First-principles data

Task: estimate the r2SCAN result for Ag<sub>2</sub>MoO<sub>5</sub> [C2/c].
Answer: shortest Mo–O bond length 1.76 angstrom and shortest Ag–O bond length 2.08 angstrom

Task: estimate the r2SCAN result for As<sub>2</sub>DyO<sub>6</sub>Tl<sub>3</sub> [P-3m1].
Answer: shortest As–O bond length 1.77 angstrom, shortest Dy–O bond length 2.26 angstrom and shortest Tl–O bond length 2.97 angstrom

Task: estimate the r2SCAN result for Sc3CoSi2 [Pnma].
Answer: shortest Co–Si bond length 2.35 angstrom, shortest Sc–Co bond length 2.59 angstrom and shortest Sc–Si bond length 2.73 angstrom

Q: What does r2SCAN give for AgInTi [Cmcm]?
A: The d<sub>NN</sub>(Ti–Ti) is 2.86 angstrom and the shortest Ag–In bond length is 2.87 angstrom.

Q: What does r2SCAN give for AlMgNiPd [F-43m]?
A: The shortest Mg–Ni bond length is 2.61 angstrom, the shortest Mg–Pd bond length is 2.61 angstrom and the shortest Ni–Al bond length is 2.61 angstrom.

Task: estimate the r2SCAN result for CoRh<sub>4</sub>SnZn<sub>2</sub> [P4/mmm].
Answer: shortest Co–Rh bond length 2.60 angstrom, shortest Rh–Zn bond length 2.60 angstrom and shortest Rh–Sn bond length 2.66 angstrom

Q: What does r2SCAN give for Ge<sub>2</sub>Mn<sub>3</sub>Sn [P6/mmm]?
A: The shortest Mn–Ge bond length is 2.54 angstrom and the shortest Mn–Sn bond length is 2.72 angstrom.

Task: estimate the r2SCAN result for Ca<sub>3</sub>Ga<sub>4</sub>Si<sub>2</sub> [C2/m].
Answer: d<sub>NN</sub>(Ga–Ga) 2.39 angstrom, shortest Ga–Si bond length 2.39 angstrom and shortest Ca–Ga bond length 3.16 angstrom

Q: What does r2SCAN+rVV10 give for Cs<sub>3</sub>DyLa<sub>2</sub>S<sub>6</sub> [C2/m]?
A: The shortest Dy–S bond length is 2.78 angstrom, the shortest La–S bond length is 2.90 angstrom and the shortest Cs–S bond length is 3.47 angstrom.

Task: estimate the r2SCAN result for Sc<sub>4</sub>Y<sub>3</sub> [Immm].
Answer: d<sub>NN</sub>(Sc–Sc) 3.30 angstrom and shortest Y–Sc bond length 3.39 angstrom

Task: estimate the r2SCAN result for CaO<sub>3</sub>Si [C2/c].
Answer: shortest Si–O bond length 1.59 angstrom and shortest Ca–O bond length 2.24 angstrom

Q: What does r2SCAN+rVV10 give for Cl<sub>6</sub>Cs<sub>2</sub>MgZn [R-3m]?
A: The shortest Zn–Cl bond length is 2.46 angstrom, the shortest Mg–Cl bond length is 2.48 angstrom and the shortest Cs–Cl bond length is 3.56 angstrom.

Q: What does r2SCAN+rVV10 give for C18H13FO2 [P21]?
A: The shortest H–O bond length is 0.98 angstrom, the shortest C–H bond length is 1.08 angstrom, the shortest C–O bond length is 1.23 angstrom, the shortest C–F bond length is 1.36 angstrom and the d<sub>NN</sub>(C–C) is 1.37 angstrom.

Task: estimate the r2SCAN result for SrPt2GaSn [P21/m].
Answer: shortest Pt–Ga bond length 2.55 angstrom, shortest Pt–Sn bond length 2.67 angstrom and shortest Sr–Pt bond length 3.18 angstrom

Q: What does r2SCAN give for BaNbO<sub>6</sub>SrY [P222]?
A: The shortest Nb–O bond length is 1.98 angstrom, the shortest Y–O bond length is 2.22 angstrom, the shortest Sr–O bond length is 2.56 angstrom and the shortest Ba–O bond length is 2.73 angstrom.

Task: estimate the r2SCAN result for BCuIr<sub>2</sub>Y [P4/mmm].
Answer: shortest Cu–B bond length 2.08 angstrom, shortest Ir–B bond length 2.09 angstrom and shortest Y–Ir bond length 2.95 angstrom

Task: estimate the r2SCAN result for CrGaMo<sub>2</sub> [Ama2].
Answer: shortest Mo–Cr bond length 2.41 angstrom, d<sub>NN</sub>(Mo–Mo) 2.45 angstrom and shortest Cr–Ga bond length 2.66 angstrom

Task: estimate the r2SCAN result for CaGd<sub>2</sub>O<sub>4</sub> [Pnma].
Answer: shortest Gd–O bond length 2.19 angstrom and shortest Ca–O bond length 2.42 angstrom

Task: estimate the r2SCAN result for BiGa<sub>5</sub>In<sub>5</sub> [P-6m2].
Answer: d<sub>NN</sub>(Ga–Ga) 2.62 angstrom, shortest In–Ga bond length 2.72 angstrom, d<sub>NN</sub>(In–In) 3.05 angstrom and shortest In–Bi bond length 3.12 angstrom

Task: estimate the r2SCAN result for CaMgPt<sub>2</sub> [Pmmm].
Answer: shortest Mg–Pt bond length 2.74 angstrom and shortest Ca–Pt bond length 3.01 angstrom

Q: What does r2SCAN give for Gd2S3 [Pnma]?
A: The shortest Gd–S bond length is 2.75 angstrom.

Task: estimate the r2SCAN result for InNi<sub>2</sub>RhSc<sub>4</sub> [R-3m].
Answer: shortest Sc–Rh bond length 2.65 angstrom, shortest Sc–Ni bond length 2.76 angstrom and shortest Sc–In bond length 2.91 angstrom

Q: What does r2SCAN+U give for LiSr2PuO6 [P21/c]?
A: The shortest Pu–O bond length is 1.99 angstrom, the shortest Li–O bond length is 2.14 angstrom and the shortest Sr–O bond length is 2.52 angstrom.

Q: What does r2SCAN give for As<sub>4</sub>FeLa<sub>4</sub>O<sub>4</sub>Ru<sub>3</sub> [P-42m]?
A: The shortest La–O bond length is 2.38 angstrom, the shortest Ru–As bond length is 2.41 angstrom and the shortest Fe–As bond length is 2.44 angstrom.